Calculated properties

monoclinic ordered MoSe1.5Te0.5 (space group C2/m), atomically thin sheet, 1L
functional: HSE06+BSE
binding energy Eb of the lowest-energy direct exciton: 0.483 eV
energy of the lowest optically active exciton: 1.440 eV

orthorhombic ordered Ge2.5Si4.5C (space group Pmm2), neutral Cu interstitial defect, relative to the pure elements, supercell of 32 atoms
functional: LDA
remark: doubtful: it includes the strain energy of another functional's geometry
energy of formation: 1.4 eV

monoclinic Zn2Ge2TeSe (space group Pm)
functional: WC
average volume per atom: 21 A^3/atom

Rb2PdSe2 (space group Immm)
functional: r2SCAN
average volume per atom: 30 A^3/atom